Calculated properties

| Formula | Space group | Case | Functional | Result |
|---|---|---|---|---|
| ordered In2S1.5Te1.5 | Cm | -3% biaxial strain in the (100) plane | MACE-MPA-0+D3(BJ) (machine-learned potential) | E(ε) − E(0) 13.38 meV/atom; mean in-plane stress (negative in compression) -2.821 GPa |
| MgCoO2 | Pmmm | -2% biaxial strain in the (100) plane | LDA | magnetic moment 0.00 μ_B/atom |
| Pb2SeTe | P4mm | - | MACE-MPA-0 (machine-learned potential) | average volume per atom 33.3 Å³/atom |
| La2Co3Ge3Si2 | Ibam | - | PBE | average volume per atom 17.0 Å³/atom |